Computed values

## diamond cubic silicon, pair made of a substitutional In impurity and a substitutional Ga impurity, most stable geometry for each charge state
HSE06 results
(0/-1) charge transition level above the VBM at -1.5% hydrostatic volume change: 0.658 eV
(0/-1) charge transition level above the VBM at +1.5% hydrostatic volume change: 0.680 eV
(0/-1) transition level above the valence band maximum under -2% biaxial (001) in-plane strain, for the lowest-energy orientation: 0.593 eV
(0/-1) transition level above the valence band maximum under +2% biaxial (001) in-plane strain, for the lowest-energy orientation: 0.540 eV
Fermi level above E_V at which the stable charge state changes between 0 and -1, for the lowest-energy defect orientation at -1% strain under uniaxial stress along [110]: 0.618 eV
Fermi level above E_V at which the stable charge state changes between 0 and -1, for the lowest-energy defect orientation at +1% strain under uniaxial stress along [110]: 0.651 eV

## 3C-SiC (space group F-43m), W on Si's site, in its lowest form at each charge
HSE06 results
remark: not checked against measurements
(+1/0) charge transition level above the VBM at -1.5% hydrostatic volume change: 1.794 eV
(+1/0) charge transition level above the VBM at +1.5% hydrostatic volume change: 1.730 eV
(+1/0) transition level above the valence band maximum under -2% biaxial (001) in-plane strain, for the lowest-energy orientation: 1.814 eV
(+1/0) transition level above the valence band maximum under +2% biaxial (001) in-plane strain, for the lowest-energy orientation: 1.625 eV
Fermi level above E_V at which the stable charge state changes between +1 and 0, for the lowest-energy defect orientation at -1% strain under uniaxial stress along [110]: 1.730 eV
Fermi level above E_V at which the stable charge state changes between +1 and 0, for the lowest-energy defect orientation at +1% strain under uniaxial stress along [110]: 1.723 eV

## baddeleyite-type hafnium oxide, substitutional P on the Hf site, most stable geometry for each charge state
HSE06 results
remark: not checked against measurements
(+1/-1) charge transition level above the VBM at -1.5% hydrostatic volume change: 3.218 eV
(+1/-1) charge transition level above the VBM at +1.5% hydrostatic volume change: 3.182 eV
CTL (+1/-1) referenced to the valence band edge, -2% in-plane biaxial strain on (001): 3.357 eV
CTL (+1/-1) referenced to the valence band edge, +2% in-plane biaxial strain on (001): 3.143 eV
defect level E(+1/-1) − E_v, uniaxially stressed along [100] to -1% strain: 3.222 eV
defect level E(+1/-1) − E_v, uniaxially stressed along [100] to +1% strain: 3.159 eV

## wurtzite aluminum nitride (space group P6_3mc, no. 186), substitutional Li on the Al site, most stable geometry for each charge state
HSE06 results
remark: not checked against measurements
(0/-1) charge transition level above the VBM at -1.5% hydrostatic volume change: 1.065 eV
(0/-1) charge transition level above the VBM at +1.5% hydrostatic volume change: 1.098 eV
CTL (0/-1) referenced to the valence band edge, -2% in-plane biaxial strain on (001): 1.303 eV
CTL (0/-1) referenced to the valence band edge, +2% in-plane biaxial strain on (001): 0.879 eV
Fermi level above E_V at which the stable charge state changes between 0 and -1, for the lowest-energy defect orientation at -1% strain under uniaxial stress along [100]: 1.139 eV
Fermi level above E_V at which the stable charge state changes between 0 and -1, for the lowest-energy defect orientation at +1% strain under uniaxial stress along [100]: 1.064 eV

## alpha-quartz SiO2 (space group P3221), F on O's site next to F on O's site, in its lowest form at each charge
HSE06 results
remark: the pair may not be bound; its two charges lie on unlike sites or axes; not checked against measurements
(0/-2) charge transition level above the VBM at -1.5% hydrostatic volume change: 7.129 eV
(0/-2) charge transition level above the VBM at +1.5% hydrostatic volume change: 7.182 eV
CTL (0/-2) referenced to the valence band edge, -2% in-plane biaxial strain on (001): 7.105 eV
Fermi level above E_V at which the stable charge state changes between 0 and -2, for the lowest-energy defect orientation at -1% strain under uniaxial stress along [100]: 7.125 eV
Fermi level above E_V at which the stable charge state changes between 0 and -2, for the lowest-energy defect orientation at +1% strain under uniaxial stress along [100]: 7.158 eV

## alpha-alumina (space group R-3c, no. 167), substitutional Zr on the Al site, most stable geometry for each charge state
HSE06 results
remark: the supercell may bias an open shell's anisotropy; not checked against measurements
(+1/0) charge transition level above the VBM at -1.5% hydrostatic volume change: 6.191 eV
(+1/0) charge transition level above the VBM at +1.5% hydrostatic volume change: 6.113 eV
CTL (+1/0) referenced to the valence band edge, -2% in-plane biaxial strain on (001): 6.176 eV
CTL (+1/0) referenced to the valence band edge, +2% in-plane biaxial strain on (001): 5.890 eV
Fermi level above E_V at which the stable charge state changes between +1 and 0, for the lowest-energy defect orientation at -1% strain under uniaxial stress along [100]: 6.147 eV
Fermi level above E_V at which the stable charge state changes between +1 and 0, for the lowest-energy defect orientation at +1% strain under uniaxial stress along [100]: 6.099 eV

## β-gallium oxide (space group C2/m, no. 12), interstitial Ga, most stable geometry for each charge state
HSE06 results
remark: not checked against measurements
(+3/+1) charge transition level above the VBM at -1.5% hydrostatic volume change: 3.591 eV
(+3/+1) charge transition level above the VBM at +1.5% hydrostatic volume change: 3.546 eV
CTL (+3/+1) referenced to the valence band edge, +2% in-plane biaxial strain on (001): 3.400 eV
defect level E(+3/+1) − E_v, uniaxially stressed along [100] to -1% strain: 3.584 eV
defect level E(+3/+1) − E_v, uniaxially stressed along [100] to +1% strain: 3.551 eV

## IGZO (space group P2/m, no. 10), substitutional Li on the Zn site, cations ordered, energetically most favourable configuration at each charge
HSE06 results
remark: the supercell may bias an open shell's anisotropy; not checked against measurements
(+1/0) charge transition level above the VBM at -1.5% hydrostatic volume change: 0.178 eV
(+1/0) charge transition level above the VBM at +1.5% hydrostatic volume change: 0.278 eV
CTL (+1/0) referenced to the valence band edge, -2% in-plane biaxial strain on (001): 0.257 eV
CTL (+1/0) referenced to the valence band edge, +2% in-plane biaxial strain on (001): 0.182 eV
defect level E(+1/0) − E_v, uniaxially stressed along [100] to -1% strain: 0.233 eV
defect level E(+1/0) − E_v, uniaxially stressed along [100] to +1% strain: 0.223 eV

## β-silicon nitride, substitutional Nb on the Si site, most stable geometry for each charge state
HSE06 results
remark: the supercell may bias an open shell's anisotropy; not checked against measurements
(0/-1) charge transition level above the VBM at -1.5% hydrostatic volume change: 3.948 eV
(0/-1) charge transition level above the VBM at +1.5% hydrostatic volume change: 3.882 eV
CTL (0/-1) referenced to the valence band edge, -2% in-plane biaxial strain on (001): 3.992 eV
CTL (0/-1) referenced to the valence band edge, +2% in-plane biaxial strain on (001): 3.825 eV
Fermi level above E_V at which the stable charge state changes between 0 and -1, for the lowest-energy defect orientation at -1% strain under uniaxial stress along [100]: 3.924 eV
Fermi level above E_V at which the stable charge state changes between 0 and -1, for the lowest-energy defect orientation at +1% strain under uniaxial stress along [100]: 3.860 eV

## α-gallium nitride, pair made of a H interstitial and substitutional F on the N site, most stable geometry for each charge state
HSE06 results
remark: the pair may not be bound; not checked against measurements
(+3/+1) charge transition level above the VBM at -1.5% hydrostatic volume change: 1.154 eV
(+3/+1) charge transition level above the VBM at +1.5% hydrostatic volume change: 1.232 eV
CTL (+3/+1) referenced to the valence band edge, -2% in-plane biaxial strain on (001): 1.038 eV
CTL (+3/+1) referenced to the valence band edge, +2% in-plane biaxial strain on (001): 1.214 eV
Fermi level above E_V at which the stable charge state changes between +3 and +1, for the lowest-energy defect orientation at -1% strain under uniaxial stress along [100]: 1.106 eV
Fermi level above E_V at which the stable charge state changes between +3 and +1, for the lowest-energy defect orientation at +1% strain under uniaxial stress along [100]: 1.169 eV